formula  space group  system  theory  remark  result
La2Pt4AlGe3  P-4m2  -  HSEsol  -  DOS within ~0.4 eV of EF 0.436 states/eV per atom
Cs2NiBr5  I4mm, no. 107  (100) surface plane, 18.8 Å thick layer  r2SCAN+rVV10  -  ionization potential 6.29 eV
ScHfTaO6  P4_2nm, no. 102  -  MACE-MPA-0 (machine-learned potential)  -  volume 12.4 Å³/atom
Cs4RuO4  I4/m  -  GGA-PBEsol  not the ground state  volume 23.7 Å³/atom
Ta15Nb  Cmmm, no. 65  Mo dopant on a Ta site (site 2 of 7), substituted fraction x = 1/45  PET-MAD-S 1.6 (machine-learned potential)  -  substitution energy E_sub -0.39 eV
ScAuGa  P6_3/mmc, no. 194  -  HSE  -  calculated band gap 0.00 eV
Ag2CuAl  P4mm, no. 99  -  r2SCAN-L  -  DOS within ~0.2 eV of EF 0.249 states/eV per atom; Fermi-surface average of vF 10.19 10⁵ m/s
Sc7InN8  Pmmm, no. 47  C dopant on a N site (site 2 of 5), substituted fraction x = 1/16  r2SCAN+D3(BJ)-ATM  doubtful: the moment doesn't fit the electron count, so bands are partly filled on this k-mesh  net spin magnetisation per cell 0.543 μ_B; maximum site-projected spin moment 0.244 μ_B